Simulation summary

| compound | case | functional | remark | Hf 4f7/2 core-level binding energy (CLBE, from the surface's pre-adsorption vacuum level, aligned to one measured peak) [eV] |
|---|---|---|---|---|
| pristine monoclinic HfO2(001) | surface Hf atom (bonded to 4 O, and to 2 O of the adsorbate; 0.8 Å below the adsorbate-free surface's top heavy atom) beside reacted acetylacetone (enol) (split into C5H7O2 (on Hf) and H (on O)), adsorbed at a surface density of 0.95 × 10¹⁴ per cm² | r2SCAN ΔSCF on r2SCAN+rVV10 geometries | its lab check passed, but had no case like this; the surface is metastable, as it has a lower form; its calibration, in a metal, may not carry over; other products may be lower; less sure for a transition metal in a compound | 22.11 |
| α-cristobalite SiO2(101) with 4.9 single silanols per nm² | Hf atom (bonded to 4 O, and to 2 O of the surface) of intact adsorbed Hf(OMe)4, coverage 0.61 per nm² | r2SCAN ΔSCF on r2SCAN+rVV10 geometries | its lab check passed, but had no case like this; its calibration, in a metal, may not carry over; less sure for a transition metal in a compound | 21.70 |